Relaxed structures from a DFT study of these cases:
- dicarbonyl(cyclopentadienyl)(ethyl)ruthenium adsorbed on a full inhibitor layer of bis(dimethylamino)dimethylsilane (bound by SiMe2(NMe2)2 → SiC4H12N* + C2H6N*; 1.1 per nm²) on bare TiN(100)
- the reaction RuCpEt(CO)2 → Ru(C5H5)Et(CO)* + CO* (RuCpEt(CO)2 = dicarbonyl(cyclopentadienyl)(ethyl)ruthenium) at a full inhibitor layer of bis(dimethylamino)dimethylsilane (bound by SiMe2(NMe2)2 → SiC4H12N* + C2H6N*; 1.1 per nm²) on bare TiN(100)
- the reaction RuCpEt(CO)2 → Ru(C5H5)(CO)2* + Et* (RuCpEt(CO)2 = dicarbonyl(cyclopentadienyl)(ethyl)ruthenium) at a full inhibitor layer of bis(dimethylamino)dimethylsilane (bound by SiMe2(NMe2)2 → SiC4H12N* + C2H6N*; 1.1 per nm²) on bare TiN(100)
- the reaction [C2H6N]* + RuCpEt(CO)2 → [C2H6N]Ru(C5H5)Et(CO)* + CO (RuCpEt(CO)2 = dicarbonyl(cyclopentadienyl)(ethyl)ruthenium) at a full inhibitor layer of bis(dimethylamino)dimethylsilane (bound by SiMe2(NMe2)2 → SiC4H12N* + C2H6N*; 1.1 per nm²) on bare TiN(100)
- dicarbonyl(cyclopentadienyl)(ethyl)ruthenium adsorbed on a full inhibitor layer of bis(dimethylamino)dimethylsilane (bound by SiMe2(NMe2)2 → SiC4H12N* + C2H6N*; 1.1 per nm²), less one molecule per cell, on bare TiN(100)
- the reaction RuCpEt(CO)2 → Ru(C5H5)Et(CO)* + CO* (RuCpEt(CO)2 = dicarbonyl(cyclopentadienyl)(ethyl)ruthenium) at a full inhibitor layer of bis(dimethylamino)dimethylsilane (bound by SiMe2(NMe2)2 → SiC4H12N* + C2H6N*; 1.1 per nm²), less one molecule per cell, on bare TiN(100)
- the reaction RuCpEt(CO)2 → Ru(C5H5)(CO)2* + Et* (RuCpEt(CO)2 = dicarbonyl(cyclopentadienyl)(ethyl)ruthenium) at a full inhibitor layer of bis(dimethylamino)dimethylsilane (bound by SiMe2(NMe2)2 → SiC4H12N* + C2H6N*; 1.1 per nm²), less one molecule per cell, on bare TiN(100)
- the reaction [C2H6N]* + RuCpEt(CO)2 → [C2H6N]Ru(C5H5)Et(CO)* + CO (RuCpEt(CO)2 = dicarbonyl(cyclopentadienyl)(ethyl)ruthenium) at a full inhibitor layer of bis(dimethylamino)dimethylsilane (bound by SiMe2(NMe2)2 → SiC4H12N* + C2H6N*; 1.1 per nm²), less one molecule per cell, on bare TiN(100)

They can include metastable forms and reference structures, such as a clean host or a free molecule. Learned potentials proposed many of the starting structures, and made any amorphous part.

A slab (C21H46N84O2RuSi2Ti80), relaxed in r2SCAN+rVV10 with the first 80 atoms held:
236
Lattice="13.3585 0 0 0 13.3585 0 0 0 27.5" pbc="T T F"
N 0 0 6
N 6.679 0 6
Ti 4.676 0.668 6
Ti 11.355 0.668 6
N 2.672 1.336 6
N 9.351 1.336 6
Ti 0.668 2.004 6
Ti 7.347 2.004 6
N 5.343 2.672 6
N 12.023 2.672 6
Ti 3.34 3.34 6
Ti 10.019 3.34 6
N 1.336 4.008 6
N 8.015 4.008 6
Ti 6.011 4.676 6
Ti 12.691 4.676 6
N 4.008 5.343 6
N 10.687 5.343 6
Ti 2.004 6.011 6
Ti 8.683 6.011 6
N 0 6.679 6
N 6.679 6.679 6
Ti 4.676 7.347 6
Ti 11.355 7.347 6
N 2.672 8.015 6
N 9.351 8.015 6
Ti 0.668 8.683 6
Ti 7.347 8.683 6
N 5.343 9.351 6
N 12.023 9.351 6
Ti 3.34 10.019 6
Ti 10.019 10.019 6
N 1.336 10.687 6
N 8.015 10.687 6
Ti 6.011 11.355 6
Ti 12.691 11.355 6
N 4.008 12.023 6
N 10.687 12.023 6
Ti 2.004 12.691 6
Ti 8.683 12.691 6
Ti 0 0 8.112
Ti 6.679 0 8.112
N 4.676 0.668 8.112
N 11.355 0.668 8.112
Ti 2.672 1.336 8.112
Ti 9.351 1.336 8.112
N 0.668 2.004 8.112
N 7.347 2.004 8.112
Ti 5.343 2.672 8.112
Ti 12.023 2.672 8.112
N 3.34 3.34 8.112
N 10.019 3.34 8.112
Ti 1.336 4.008 8.112
Ti 8.015 4.008 8.112
N 6.011 4.676 8.112
N 12.691 4.676 8.112
Ti 4.008 5.343 8.112
Ti 10.687 5.343 8.112
N 2.004 6.011 8.112
N 8.683 6.011 8.112
Ti 0 6.679 8.112
Ti 6.679 6.679 8.112
N 4.676 7.347 8.112
N 11.355 7.347 8.112
Ti 2.672 8.015 8.112
Ti 9.351 8.015 8.112
N 0.668 8.683 8.112
N 7.347 8.683 8.112
Ti 5.343 9.351 8.112
Ti 12.023 9.351 8.112
N 3.34 10.019 8.112
N 10.019 10.019 8.112
Ti 1.336 10.687 8.112
Ti 8.015 10.687 8.112
N 6.011 11.355 8.112
N 12.691 11.355 8.112
Ti 4.008 12.023 8.112
Ti 10.687 12.023 8.112
N 2.004 12.691 8.112
N 8.683 12.691 8.112
Ti 4.692 0.663 10.224
Ti 11.39 0.657 10.208
N 2.678 1.334 10.241
N 9.361 1.338 10.235
Ti 0.66 1.973 10.215
Ti 7.328 1.992 10.229
N 5.341 2.669 10.231
N 12.025 2.672 10.236
Ti 3.351 3.338 10.23
Ti 10.026 3.354 10.226
N 1.331 4.002 10.241
N 8.01 4.008 10.232
Ti 5.991 4.674 10.228
Ti 12.669 4.696 10.239
N 4.006 5.349 10.235
N 10.686 5.345 10.238
Ti 2.014 6.013 10.228
Ti 8.711 6.016 10.229
N 0.002 6.678 10.235
N 6.68 6.678 10.237
Ti 11.353 7.333 10.202
Ti 4.675 7.36 10.21
N 2.67 8.019 10.233
N 9.342 8.019 10.237
Ti 0.653 8.674 10.223
Ti 7.311 8.698 10.223
N 12.024 9.356 10.239
Ti 3.381 10.011 10.223
Ti 10.027 10.008 10.22
N 1.344 10.681 10.235
N 8.019 10.686 10.233
Ti 6.011 11.353 10.224
Ti 12.701 11.384 10.208
N 4.003 12.025 10.24
N 10.683 12.025 10.237
Ti 1.979 12.701 10.212
Ti 8.664 12.699 10.223
N 6.678 13.354 10.234
N 0.002 -0.001 10.253
N 5.344 9.353 10.253
Ti 2.579 1.362 12.227
Ti 9.365 1.365 12.218
Ti 12.048 2.655 12.224
Ti 5.365 2.768 12.236
Ti 1.339 4.009 12.218
Ti 8.012 4.008 12.212
Ti 0.096 6.655 12.239
Ti 6.665 6.658 12.221
Ti 2.681 8.039 12.221
Ti 9.27 8.057 12.22
Ti 12.045 9.435 12.219
Ti 1.327 10.685 12.214
Ti 8.019 10.684 12.219
Ti 3.98 11.934 12.221
Ti 10.667 12.033 12.223
Ti 10.634 5.231 12.313
Ti 3.974 5.349 12.28
N 4.67 7.338 12.318
N 6.013 11.366 12.335
N 2.019 12.681 12.344
Ti 6.81 13.332 12.298
N 11.349 0.669 12.35
N 0.666 2.01 12.375
N 7.347 2.01 12.367
N 3.33 3.329 12.382
N 10.017 3.32 12.404
N 6.015 4.685 12.389
N 12.694 4.678 12.385
N 2.001 6.02 12.384
N 8.675 6.021 12.363
N 0.664 8.69 12.383
N 7.349 8.68 12.388
N 3.334 10.022 12.363
N 10.022 10.019 12.385
N 12.683 11.342 12.358
N 8.711 12.691 12.389
Ti 5.361 9.337 12.528
Ti 0.001 13.328 12.52
N 4.663 0.663 12.666
N 11.354 7.374 12.703
Si 4.97 0.636 14.368
Si 11.36 7.091 14.403
N 5.246 9.238 14.53
N 0.018 13.272 14.519
N 6.639 0.04 14.635
H 5.47 3.146 14.609
O 3.919 5.411 14.597
N 10.65 5.462 14.672
H 0.473 6.439 14.687
H 3.166 9.477 14.722
H 7.538 1.948 14.824
H 12.684 1.854 14.833
H 6.092 11.349 14.848
H 0.998 11.433 14.758
H 12.486 4.439 14.893
H 8.652 6.15 14.85
H 7.296 9.025 14.897
H 3.794 11.846 14.945
H 8.628 0.57 15.048
H 9.316 8.446 15.004
H 7.819 11.707 15.043
C 4.896 2.354 15.113
H 3.861 2.699 15.148
H 11.032 3.451 15.121
H 8.872 4.412 15.083
C 7.617 0.948 15.245
C 13.079 7.088 15.156
H 0.131 8.101 15.166
C 4.01 9.004 15.23
C 0.226 12.048 15.242
C 6.802 12.072 15.248
H 2.749 13.25 15.171
C 12.621 0.859 15.291
C 11.479 4.434 15.306
C 9.313 5.4 15.277
H 3.783 7.924 15.322
C 6.337 8.737 15.328
H 10.804 9.331 15.288
H 12.673 11.42 15.31
C 3.777 12.889 15.288
H 11.543 0.607 15.366
H 6.329 7.628 15.409
C 10.345 8.341 15.36
C 3.467 5.351 15.666
H 5.291 2.329 16.134
H 13.009 6.746 16.194
H 13.001 0.946 16.324
H 7.487 0.999 16.335
H 1.172 2.924 16.307
H 4.04 9.397 16.261
H 6.688 12.127 16.34
H 0.571 12.232 16.272
H 11.528 4.577 16.395
H 9.362 5.535 16.366
H 10.293 8.065 16.418
H 6.295 9.12 16.362
H 4.021 12.859 16.356
H 6.031 4.885 16.634
C 1.528 3.317 17.248
Ru 2.801 5.226 17.375
C 2.275 7.001 17.402
H 3.496 2.278 17.509
O 1.912 8.09 17.489
H 4.94 6.904 17.614
C 5.872 4.969 17.712
C 2.769 2.981 17.88
H 13.249 4.686 17.882
C 4.735 5.921 18.04
H 5.695 3.96 18.094
C 0.854 4.242 18.078
H 6.813 5.323 18.153
C 2.843 3.698 19.1
H 4.63 6.051 19.12
C 1.675 4.489 19.227
H 3.668 3.674 19.796
H 1.435 5.143 20.051

A slab (C12H36N84Si2Ti80), relaxed in r2SCAN+rVV10 with the first 80 atoms held:
214
Lattice="13.3585 0 0 0 13.3585 0 0 0 25" pbc="T T F"
N 0 0 6
N 6.679 0 6
Ti 4.676 0.668 6
Ti 11.355 0.668 6
N 2.672 1.336 6
N 9.351 1.336 6
Ti 0.668 2.004 6
Ti 7.347 2.004 6
N 5.343 2.672 6
N 12.023 2.672 6
Ti 3.34 3.34 6
Ti 10.019 3.34 6
N 1.336 4.008 6
N 8.015 4.008 6
Ti 6.011 4.676 6
Ti 12.691 4.676 6
N 4.008 5.343 6
N 10.687 5.343 6
Ti 2.004 6.011 6
Ti 8.683 6.011 6
N 0 6.679 6
N 6.679 6.679 6
Ti 4.676 7.347 6
Ti 11.355 7.347 6
N 2.672 8.015 6
N 9.351 8.015 6
Ti 0.668 8.683 6
Ti 7.347 8.683 6
N 5.343 9.351 6
N 12.023 9.351 6
Ti 3.34 10.019 6
Ti 10.019 10.019 6
N 1.336 10.687 6
N 8.015 10.687 6
Ti 6.011 11.355 6
Ti 12.691 11.355 6
N 4.008 12.023 6
N 10.687 12.023 6
Ti 2.004 12.691 6
Ti 8.683 12.691 6
Ti 0 0 8.112
Ti 6.679 0 8.112
N 4.676 0.668 8.112
N 11.355 0.668 8.112
Ti 2.672 1.336 8.112
Ti 9.351 1.336 8.112
N 0.668 2.004 8.112
N 7.347 2.004 8.112
Ti 5.343 2.672 8.112
Ti 12.023 2.672 8.112
N 3.34 3.34 8.112
N 10.019 3.34 8.112
Ti 1.336 4.008 8.112
Ti 8.015 4.008 8.112
N 6.011 4.676 8.112
N 12.691 4.676 8.112
Ti 4.008 5.343 8.112
Ti 10.687 5.343 8.112
N 2.004 6.011 8.112
N 8.683 6.011 8.112
Ti 0 6.679 8.112
Ti 6.679 6.679 8.112
N 4.676 7.347 8.112
N 11.355 7.347 8.112
Ti 2.672 8.015 8.112
Ti 9.351 8.015 8.112
N 0.668 8.683 8.112
N 7.347 8.683 8.112
Ti 5.343 9.351 8.112
Ti 12.023 9.351 8.112
N 3.34 10.019 8.112
N 10.019 10.019 8.112
Ti 1.336 10.687 8.112
Ti 8.015 10.687 8.112
N 6.011 11.355 8.112
N 12.691 11.355 8.112
Ti 4.008 12.023 8.112
Ti 10.687 12.023 8.112
N 2.004 12.691 8.112
N 8.683 12.691 8.112
Ti 4.693 0.661 10.224
Ti 11.389 0.658 10.208
N 2.678 1.332 10.237
N 9.36 1.338 10.237
Ti 0.659 1.974 10.215
Ti 7.329 1.991 10.229
N 5.341 2.669 10.232
N 12.023 2.672 10.236
Ti 3.346 3.326 10.219
Ti 10.023 3.357 10.228
N 1.331 4.001 10.239
N 8.013 4.008 10.231
Ti 6.006 4.671 10.22
Ti 12.67 4.694 10.238
N 10.687 5.345 10.239
N 4.006 5.35 10.235
Ti 2 6.018 10.223
Ti 8.712 6.018 10.23
N -0.001 6.679 10.234
N 6.681 6.679 10.237
Ti 11.355 7.332 10.213
Ti 4.679 7.373 10.199
N 2.671 8.019 10.231
N 9.344 8.019 10.237
Ti 0.655 8.675 10.224
Ti 7.315 8.697 10.224
N 12.025 9.358 10.239
Ti 3.378 10.013 10.222
Ti 10.026 10.008 10.221
N 1.344 10.683 10.235
N 8.018 10.687 10.235
Ti 6.009 11.351 10.229
Ti 12.701 11.386 10.207
N 4.003 12.025 10.24
N 10.682 12.026 10.237
Ti 1.981 12.704 10.214
Ti 8.662 12.7 10.226
N 6.678 13.353 10.239
N 0.002 0 10.254
N 5.345 9.354 10.255
Ti 2.583 1.364 12.223
Ti 9.364 1.365 12.22
Ti 12.048 2.655 12.224
Ti 5.361 2.769 12.232
Ti 1.344 4.011 12.216
Ti 8.01 4.009 12.215
Ti 3.98 5.35 12.221
Ti 0.099 6.657 12.239
Ti 6.667 6.657 12.221
Ti 2.682 8.036 12.224
Ti 9.27 8.055 12.224
Ti 12.045 9.435 12.218
Ti 1.328 10.686 12.212
Ti 8.018 10.685 12.223
Ti 3.98 11.934 12.226
Ti 10.665 12.035 12.223
Ti 10.639 5.232 12.316
N 4.669 7.326 12.321
N 6.011 11.363 12.347
N 2.019 12.68 12.335
Ti 6.803 13.339 12.308
N 11.347 0.671 12.352
N 0.668 2.01 12.374
N 7.345 2.013 12.369
N 3.334 3.337 12.381
N 10.019 3.321 12.403
N 6.005 4.686 12.398
N 12.699 4.678 12.379
N 2.013 6.017 12.398
N 8.677 6.021 12.369
N 0.666 8.691 12.382
N 7.349 8.679 12.387
N 3.332 10.022 12.36
N 10.021 10.02 12.385
N 12.683 11.344 12.357
N 8.706 12.693 12.393
Ti 5.358 9.334 12.52
Ti 0.002 13.33 12.526
N 4.656 0.675 12.67
N 11.361 7.374 12.699
Si 4.914 0.593 14.382
Si 11.352 7.098 14.404
N 5.205 9.173 14.521
N 0.034 13.261 14.512
N 6.606 0.059 14.646
H 3.109 9.128 14.642
N 10.685 5.452 14.67
H 0.48 6.528 14.709
H 12.903 1.905 14.81
H 7.423 2.002 14.848
H 5.264 3.095 14.771
H 0.903 11.365 14.757
H 3.85 11.697 14.826
H 12.548 4.471 14.866
H 8.669 6.078 14.858
H 6.124 11.358 14.859
H 9.252 8.383 14.958
H 7.255 9.207 14.955
H 8.57 0.672 15.075
H 11.124 3.456 15.143
H 8.946 4.348 15.093
H 3.903 7.59 15.086
C 3.99 8.696 15.131
H 7.841 11.769 15.059
H 2.73 13.043 15.101
C 4.701 2.263 15.215
H 3.647 2.555 15.198
C 13.065 7.156 15.174
H 0.083 8.182 15.164
C 0.176 12.031 15.242
C 3.771 12.724 15.21
C 12.806 0.939 15.315
C 7.541 1.006 15.267
C 11.552 4.451 15.305
C 9.355 5.349 15.283
H 6.477 7.654 15.306
C 10.279 8.319 15.333
C 6.33 8.758 15.319
H 10.701 9.326 15.266
H 12.589 11.458 15.323
C 6.813 12.098 15.261
H 11.728 0.779 15.517
H 13.002 6.826 16.216
H 3.931 8.969 16.198
H 13.305 1.03 16.295
H 5.024 2.197 16.259
H 0.541 12.203 16.267
H 4.006 12.658 16.278
H 7.402 1.047 16.355
H 11.628 4.614 16.388
H 9.406 5.488 16.372
H 10.213 8.044 16.39
H 6.207 9.039 16.379
H 6.691 12.148 16.352

A slab (C21H46N84O2RuSi2Ti80), relaxed in r2SCAN+rVV10 with the first 80 atoms held:
236
Lattice="13.3585 0 0 0 13.3585 0 0 0 27.5" pbc="T T F"
N 0 0 6
N 6.679 0 6
Ti 4.676 0.668 6
Ti 11.355 0.668 6
N 2.672 1.336 6
N 9.351 1.336 6
Ti 0.668 2.004 6
Ti 7.347 2.004 6
N 5.343 2.672 6
N 12.023 2.672 6
Ti 3.34 3.34 6
Ti 10.019 3.34 6
N 1.336 4.008 6
N 8.015 4.008 6
Ti 6.011 4.676 6
Ti 12.691 4.676 6
N 4.008 5.343 6
N 10.687 5.343 6
Ti 2.004 6.011 6
Ti 8.683 6.011 6
N 0 6.679 6
N 6.679 6.679 6
Ti 4.676 7.347 6
Ti 11.355 7.347 6
N 2.672 8.015 6
N 9.351 8.015 6
Ti 0.668 8.683 6
Ti 7.347 8.683 6
N 5.343 9.351 6
N 12.023 9.351 6
Ti 3.34 10.019 6
Ti 10.019 10.019 6
N 1.336 10.687 6
N 8.015 10.687 6
Ti 6.011 11.355 6
Ti 12.691 11.355 6
N 4.008 12.023 6
N 10.687 12.023 6
Ti 2.004 12.691 6
Ti 8.683 12.691 6
Ti 0 0 8.112
Ti 6.679 0 8.112
N 4.676 0.668 8.112
N 11.355 0.668 8.112
Ti 2.672 1.336 8.112
Ti 9.351 1.336 8.112
N 0.668 2.004 8.112
N 7.347 2.004 8.112
Ti 5.343 2.672 8.112
Ti 12.023 2.672 8.112
N 3.34 3.34 8.112
N 10.019 3.34 8.112
Ti 1.336 4.008 8.112
Ti 8.015 4.008 8.112
N 6.011 4.676 8.112
N 12.691 4.676 8.112
Ti 4.008 5.343 8.112
Ti 10.687 5.343 8.112
N 2.004 6.011 8.112
N 8.683 6.011 8.112
Ti 0 6.679 8.112
Ti 6.679 6.679 8.112
N 4.676 7.347 8.112
N 11.355 7.347 8.112
Ti 2.672 8.015 8.112
Ti 9.351 8.015 8.112
N 0.668 8.683 8.112
N 7.347 8.683 8.112
Ti 5.343 9.351 8.112
Ti 12.023 9.351 8.112
N 3.34 10.019 8.112
N 10.019 10.019 8.112
Ti 1.336 10.687 8.112
Ti 8.015 10.687 8.112
N 6.011 11.355 8.112
N 12.691 11.355 8.112
Ti 4.008 12.023 8.112
Ti 10.687 12.023 8.112
N 2.004 12.691 8.112
N 8.683 12.691 8.112
N 0.002 0.005 10.248
Ti 4.697 0.666 10.245
Ti 11.396 0.656 10.204
N 9.366 1.337 10.234
Ti 0.671 2.006 10.238
Ti 7.336 1.988 10.219
N 5.334 2.672 10.232
N 12.027 2.674 10.246
Ti 10.028 3.357 10.224
N 1.333 4.003 10.234
N 8.011 4.008 10.225
Ti 5.99 4.668 10.22
N 10.693 5.343 10.238
Ti 8.701 6.021 10.214
N 0.005 6.675 10.249
N 6.675 6.68 10.231
Ti 11.351 7.331 10.225
Ti 4.671 7.362 10.204
N 2.668 8.01 10.235
N 9.34 8.019 10.23
Ti 0.657 8.673 10.22
Ti 7.311 8.7 10.223
N 12.025 9.354 10.235
Ti 3.383 10.019 10.213
Ti 10.027 10.009 10.218
N 1.345 10.682 10.232
N 8.019 10.687 10.231
Ti 6.012 11.352 10.222
Ti 12.7 11.378 10.204
N 4.003 12.03 10.237
N 10.684 12.026 10.235
Ti 1.972 12.704 10.209
Ti 8.663 12.699 10.223
N 6.679 13.353 10.23
N 2.677 1.335 10.251
Ti 3.315 3.347 10.255
Ti 12.707 4.683 10.266
N 4.003 5.346 10.262
Ti 2.001 5.976 10.257
N 5.343 9.352 10.251
Ti 2.58 1.343 12.237
Ti 9.367 1.362 12.216
Ti 12.041 2.647 12.238
Ti 5.372 2.768 12.24
Ti 8.013 4.008 12.202
Ti 6.665 6.661 12.212
Ti 2.683 8.037 12.222
Ti 9.266 8.058 12.213
Ti 12.042 9.436 12.214
Ti 1.328 10.687 12.208
Ti 8.017 10.683 12.219
Ti 3.986 11.936 12.216
Ti 10.669 12.035 12.22
N 11.348 0.667 12.349
N 0.657 1.969 12.342
Ti 10.623 5.234 12.313
Ti 3.997 5.363 12.321
N 8.668 6.023 12.343
Ti 0.093 6.669 12.255
N 4.674 7.342 12.302
N 3.334 10.024 12.349
N 6.014 11.361 12.329
N 2.019 12.676 12.341
Ti 6.81 13.332 12.296
N 7.353 2.008 12.357
N 3.374 3.318 12.353
N 10.013 3.32 12.401
N 6.028 4.686 12.36
N 12.648 4.696 12.355
N 2.017 6.055 12.387
N 0.663 8.695 12.381
N 7.344 8.684 12.396
N 10.021 10.022 12.377
N 12.684 11.341 12.357
N 8.713 12.688 12.386
Ti 1.34 4.001 12.458
Ti 5.351 9.335 12.54
Ti 13.354 13.329 12.543
N 4.673 0.651 12.638
N 11.342 7.376 12.669
Si 4.993 0.677 14.349
Si 11.303 7.115 14.379
H 5.692 3.145 14.507
C 1.284 4.05 14.495
N 5.166 9.231 14.524
N 0.019 13.304 14.516
N 6.641 0.023 14.62
O 4.324 5.448 14.627
N 10.559 5.507 14.652
H 0.435 6.532 14.673
H 3.096 9.562 14.667
H 7.61 1.897 14.812
H 12.81 1.939 14.766
H 12.341 4.398 14.813
H 8.578 6.249 14.838
H 0.928 11.43 14.775
H 6.023 11.352 14.837
H 4.008 2.856 14.925
H 9.261 8.523 14.907
H 7.199 8.933 14.927
C 5.007 2.428 14.986
H 7.759 11.65 15.034
H 3.744 11.955 14.993
H 8.641 0.478 15.068
H 8.753 4.505 15.054
C 13.009 7.138 15.145
H 2.741 0.04 15.158
C 7.643 0.9 15.242
H 10.862 3.503 15.19
H 0.018 8.167 15.181
C 3.9 9.04 15.192
H 10.759 9.374 15.228
C 6.756 12.052 15.236
C 12.758 0.983 15.297
C 11.372 4.467 15.295
C 9.221 5.478 15.255
H 3.622 7.972 15.268
C 10.278 8.393 15.289
C 0.23 12.108 15.285
C 3.756 13.01 15.298
C 6.223 8.721 15.364
H 11.693 0.775 15.519
H 6.151 7.625 15.511
H 12.656 11.536 15.459
C 3.726 5.253 15.629
O 1.193 4.196 15.673
H 5.304 2.428 16.038
H 12.951 6.759 16.169
H 3.925 9.43 16.224
H 7.492 0.967 16.328
H 13.27 1.131 16.261
H 9.275 5.601 16.344
H 10.19 8.12 16.345
H 6.642 12.116 16.327
H 0.665 12.329 16.272
H 11.516 4.661 16.367
H 6.196 9.175 16.371
H 3.986 13.026 16.368
H 2.921 2.5 16.581
Ru 2.644 5.13 17.053
H 1.622 8.01 17.105
C 2.888 3.061 17.516
H 4.209 7.473 17.642
C 1.991 7.232 17.753
H 1.932 2.801 17.988
C 3.356 6.945 18.038
H 4.997 3.049 18.061
C 4.038 2.669 18.425
H 4.13 1.579 18.521
H 0.132 6.227 18.477
C 1.209 6.308 18.504
C 3.414 5.851 18.965
C 2.063 5.481 19.262
H 3.909 3.063 19.436
H 4.306 5.448 19.417
H 1.755 4.678 19.913

A slab (C21H46N84O2RuSi2Ti80), relaxed in r2SCAN+rVV10 with the first 80 atoms held:
236
Lattice="13.3585 0 0 0 13.3585 0 0 0 27.5" pbc="T T F"
N 0 0 6
N 6.679 0 6
Ti 4.676 0.668 6
Ti 11.355 0.668 6
N 2.672 1.336 6
N 9.351 1.336 6
Ti 0.668 2.004 6
Ti 7.347 2.004 6
N 5.343 2.672 6
N 12.023 2.672 6
Ti 3.34 3.34 6
Ti 10.019 3.34 6
N 1.336 4.008 6
N 8.015 4.008 6
Ti 6.011 4.676 6
Ti 12.691 4.676 6
N 4.008 5.343 6
N 10.687 5.343 6
Ti 2.004 6.011 6
Ti 8.683 6.011 6
N 0 6.679 6
N 6.679 6.679 6
Ti 4.676 7.347 6
Ti 11.355 7.347 6
N 2.672 8.015 6
N 9.351 8.015 6
Ti 0.668 8.683 6
Ti 7.347 8.683 6
N 5.343 9.351 6
N 12.023 9.351 6
Ti 3.34 10.019 6
Ti 10.019 10.019 6
N 1.336 10.687 6
N 8.015 10.687 6
Ti 6.011 11.355 6
Ti 12.691 11.355 6
N 4.008 12.023 6
N 10.687 12.023 6
Ti 2.004 12.691 6
Ti 8.683 12.691 6
Ti 0 0 8.112
Ti 6.679 0 8.112
N 4.676 0.668 8.112
N 11.355 0.668 8.112
Ti 2.672 1.336 8.112
Ti 9.351 1.336 8.112
N 0.668 2.004 8.112
N 7.347 2.004 8.112
Ti 5.343 2.672 8.112
Ti 12.023 2.672 8.112
N 3.34 3.34 8.112
N 10.019 3.34 8.112
Ti 1.336 4.008 8.112
Ti 8.015 4.008 8.112
N 6.011 4.676 8.112
N 12.691 4.676 8.112
Ti 4.008 5.343 8.112
Ti 10.687 5.343 8.112
N 2.004 6.011 8.112
N 8.683 6.011 8.112
Ti 0 6.679 8.112
Ti 6.679 6.679 8.112
N 4.676 7.347 8.112
N 11.355 7.347 8.112
Ti 2.672 8.015 8.112
Ti 9.351 8.015 8.112
N 0.668 8.683 8.112
N 7.347 8.683 8.112
Ti 5.343 9.351 8.112
Ti 12.023 9.351 8.112
N 3.34 10.019 8.112
N 10.019 10.019 8.112
Ti 1.336 10.687 8.112
Ti 8.015 10.687 8.112
N 6.011 11.355 8.112
N 12.691 11.355 8.112
Ti 4.008 12.023 8.112
Ti 10.687 12.023 8.112
N 2.004 12.691 8.112
N 8.683 12.691 8.112
N 0.002 0.003 10.246
Ti 4.694 0.664 10.245
Ti 11.393 0.656 10.204
N 2.678 1.336 10.245
N 9.364 1.338 10.235
Ti 0.67 2.003 10.237
Ti 7.336 1.991 10.221
N 5.335 2.672 10.236
N 12.026 2.674 10.242
Ti 10.026 3.358 10.224
N 1.331 4.003 10.22
N 8.008 4.009 10.23
Ti 5.986 4.673 10.225
N 10.692 5.343 10.239
Ti 2.01 5.982 10.247
Ti 8.703 6.018 10.221
N 0.007 6.676 10.24
N 6.677 6.679 10.237
Ti 11.352 7.33 10.225
Ti 4.673 7.358 10.208
N 2.669 8.013 10.235
N 9.34 8.019 10.234
Ti 0.657 8.673 10.221
Ti 7.309 8.7 10.222
N 12.024 9.354 10.235
Ti 3.386 10.018 10.217
Ti 10.026 10.008 10.218
N 1.345 10.681 10.232
N 8.019 10.687 10.233
Ti 6.01 11.353 10.225
Ti 12.7 11.378 10.202
N 4.003 12.029 10.238
N 10.682 12.026 10.234
Ti 1.974 12.702 10.21
Ti 8.661 12.7 10.224
N 6.679 13.355 10.234
Ti 3.321 3.352 10.253
Ti 12.7 4.685 10.261
N 4.005 5.347 10.261
N 5.344 9.352 10.251
Ti 2.58 1.344 12.23
Ti 9.366 1.363 12.217
Ti 12.041 2.648 12.231
Ti 5.363 2.768 12.24
Ti 8.014 4.009 12.211
Ti 0.094 6.667 12.245
Ti 6.664 6.659 12.22
Ti 2.685 8.038 12.221
Ti 9.271 8.054 12.218
Ti 12.041 9.435 12.212
Ti 1.327 10.685 12.209
Ti 8.018 10.686 12.22
Ti 3.986 11.934 12.223
Ti 10.666 12.034 12.219
N 11.347 0.666 12.346
N 0.653 1.973 12.344
Ti 10.636 5.232 12.318
N 4.674 7.346 12.299
N 12.683 11.339 12.347
N 6.015 11.365 12.331
N 2.016 12.678 12.339
Ti 6.808 13.341 12.304
N 7.349 2.012 12.359
N 3.367 3.316 12.351
N 10.015 3.32 12.401
Ti 1.346 4.003 12.354
N 6.024 4.684 12.377
N 12.667 4.689 12.363
Ti 3.981 5.363 12.361
N 2.007 6.044 12.378
N 8.673 6.022 12.354
N 0.665 8.695 12.376
N 7.348 8.683 12.389
N 3.336 10.021 12.357
N 10.021 10.021 12.379
N 8.711 12.691 12.388
Ti 13.354 13.325 12.535
N 4.668 0.66 12.641
Ti 5.36 9.333 12.559
N 11.354 7.377 12.668
Si 4.947 0.613 14.361
Si 11.372 7.108 14.379
C 1.396 3.733 14.47
O 4.035 5.454 14.512
N 5.237 9.228 14.53
N 13.35 13.244 14.511
N 6.632 0.052 14.621
N 10.659 5.488 14.646
H 5.352 3.123 14.655
H 0.501 6.46 14.664
H 3.143 9.395 14.667
H 0.994 11.412 14.74
H 12.596 1.81 14.805
H 7.465 1.99 14.844
H 12.476 4.438 14.826
H 6.122 11.356 14.839
H 3.802 11.762 14.817
H 8.665 6.194 14.864
H 7.287 8.996 14.899
H 8.603 0.646 15.048
H 9.34 8.486 14.97
H 7.844 11.742 15.038
C 4.807 2.299 15.137
H 8.882 4.457 15.097
C 13.099 7.117 15.112
H 0.141 8.135 15.1
H 2.748 13.15 15.122
C 7.579 0.987 15.247
H 3.767 2.618 15.2
H 11.019 3.491 15.17
C 0.23 12.026 15.238
C 6.821 12.089 15.239
C 3.777 12.789 15.208
C 12.614 0.836 15.303
C 11.496 4.469 15.291
C 9.333 5.441 15.275
C 10.369 8.372 15.324
C 3.998 9.043 15.252
H 10.835 9.359 15.253
H 12.682 11.397 15.333
C 6.328 8.796 15.376
H 11.562 0.532 15.47
H 3.842 7.987 15.518
O 1.427 3.465 15.585
H 6.268 7.715 15.604
C 3.955 5.436 15.705
H 6.584 4.542 16.077
H 5.201 2.261 16.157
H 13.026 6.798 16.157
H 3.997 9.605 16.202
H 7.442 1.02 16.335
H 13.073 0.99 16.291
H 6.314 9.315 16.349
H 6.703 12.146 16.329
H 0.598 12.222 16.257
H 4.027 12.71 16.271
H 11.61 4.657 16.367
H 9.406 5.577 16.36
H 10.314 8.097 16.383
H 1.932 7.701 16.793
C 6.77 4.764 17.132
H 7.101 5.805 17.179
H 7.613 4.14 17.463
Ru 3.709 5.483 17.483
C 2.246 7.146 17.663
H 0.731 5.506 17.81
H 5.195 3.509 17.926
C 5.523 4.566 17.972
C 1.615 5.992 18.192
H 4.077 8.267 18.334
C 3.405 7.433 18.461
H 5.752 4.762 19.026
C 2.348 5.592 19.355
C 3.432 6.479 19.525
H 2.13 4.733 19.971
H 4.188 6.416 20.292
